Calculations on the dissociation of adsorbed CH₃CH₂CH into adsorbed CH₃CH₂C and H on Ru(0001) with rev-vdW-DF2 (remark: this method missed its lab check) yield an Ea from the adsorbed reactant of 0.01 eV.